DFT results

With r2SCAN+rVV10, we obtain for Hf2TiSiO8 in I-4m2 a heat of formation of -3.49 eV atom⁻¹.

Calculations on RhZn2 in Cmcm with DFT (PBEsol) yield a heat of formation of -0.38 eV atom⁻¹.

Calculations on LaTiNbO6 in P212121 with DFT (r2SCAN) yield a heat of formation of -3.39 eV atom⁻¹.

Calculations on Hg2BOF3 in Cm with r2SCAN+rVV10 yield a heat of formation of -2.00 eV atom⁻¹.